Calculated properties

Q: What does LAK on r2SCAN geometries give for an In atom (bonded to 5 O; 3.73 Å from the defect) at interstitial H (charge -1; as a hydroxyl; nearest metals Zn at 2.4 Å, Ga at 2.4 Å, Zn at 2.5 Å, In at 2.7 Å and In at 2.8 Å) in glassy InGaZnO4 (remark: such values missed their lab check, which had only other elements; a learned potential made the glass; metals trap two of the electrons, and in HSE06 such forms are almost never as stable as charge +1)?
A: The ¹¹⁵In quadrupole coupling C_Q (eQV_zz/h) is -306 MHz.